Crystal, Space group, Case, Method, Result
trigonal CuGaO2, P3m1, (0001) in-plane biaxial strain of +1%, PBE+D3(BJ), N(E) within ~0.4 eV of EF 0.394 states/eV per atom; spin polarisation near the Fermi level -10.53 %; maximum atom-resolved spin moment 0.160 μ_B
trigonal Al3B5N8, P3m1, at 2 GPa, PBE+D3(BJ), N(E) within ~0.4 eV of EF 0.176 states/eV per atom